DFT results

Crystal; Symmetry; Case; Method; Remark; Result; observed
C16 RhZr2; -; (101) surface plane, 6.3 Å thick film; WC; -; WF 3.33 eV; -
trigonal HgZn5Se2Te4; P3m1; Sb dopant on a Te site (site 3 of 4), 25% Sb substitution; PBEsol+D3(BJ); doubtful; "net magnetic moment of the simulation cell (spin only) 0.100 Bohr magnetons; largest on-site spin moment 0.082 Bohr magnetons"; -
orthorhombic gallium aluminum antimonide Ga4AlSb5; Imm2; (100) surface plane, 6.5 Å thick film; DFT-HSE06; -; E_vac − E_CBM 4.47 eV; -
stishovite (silica); P4_2/mnm; (001) surface plane, 6.7 Å thick film; DFT-PBEsol; -; E_vac − E_CBM 4.69 eV; SiO2 (amorphous): electron affinity 0.9 eV (300 K, approximate)
cubic barium strontium hafnium oxide BaSrHf2O6; Fm-3m; -; DFT-PBE; -; average volume per atom 14.7 Å³/atom; -
monoclinic BiCdS2Br; C2/m; (010) surface plane, 8.0 Å thick film; DFT-r2SCAN; -; ionization potential (IP) 6.39 eV; -
monoclinic SnGe2N4; P2_1/m; -; DFT-PBEsol; doubtful; average electronic part of the relative permittivity 5.732; -
D019 GaFe3; -; (0001) surface plane, 6.2 Å thick film; PW91; -; WF 4.66 eV; -
trigonal Al2InNP2; P3m1; -; DFT-PBE; -; average volume per atom 19.0 Å³/atom; -
stannite Cu2CdGeSe4; I-42m; (100) surface, 14.3 Å film; DFT-PBEsol; -; ionization potential (IP) 5.62 eV; -
monoclinic tantalum niobium silicide TaNbSi4; P2; W dopant on a Nb site (site 1 of 2), substitution level 1/6; DFT-PBEsol; -; DOS near E_F (about ±0.4 eV) 0.313 states/eV per atom; -
CsCl-type AuY; -; -; revPBE; -; "DOS near E_F (about ±0.2 eV) 0.601 states/eV per atom; ⟨v_F⟩ 6.054 10⁵ m/s"; -